Computed values

Hf(CH3O)(MeCp)2(CH3)(NH2) adsorbed on Hf/N-terminated HfN(100); rev-vdW-DF2 (remark: the program warned about an electronic state; some starts fell apart, so it may be short-lived); Hf-H bond length within the adsorbate: 2.18 Å; Hf-O bond length within the adsorbate: 2.13 Å; C-O bond length within the adsorbate: 1.43 Å; Hf-N bond length within the adsorbate: 2.20 Å